DFT results

Q: What does r2SCAN+rVV10 give for NbTc2Sb (Fm-3m)?
A: The ΔEf is -0.28 eV/atom.

Task: estimate the r2SCAN+rVV10 result for SiH3I (Cmc21).
Answer: ΔEf -0.12 eV/atom

Q: What does r2SCAN give for ordered Sr0.5Ca0.5HfO3 (I-42m)?
A: The ΔEf is -3.62 eV/atom.

Q: What does r2SCAN give for SrGe(BO3)2 (P21/c)?
A: The ΔEf is -2.55 eV/atom.

Q: What does r2SCAN+U give for MgV2O4 (Ama2)?
A: The ΔEf is -2.64 eV/atom.

Task: estimate the r2SCAN+U result for KCrF5 (Immm).
Answer: ΔEf -2.82 eV/atom

Q: What does r2SCAN give for Sr3Rh7Cu8 (Cmmm)?
A: The ΔEf is -0.13 eV/atom.

Q: What does PBE give for Li2MgGeS4 (Pmn21)?
A: The ΔEf is -1.06 eV/atom.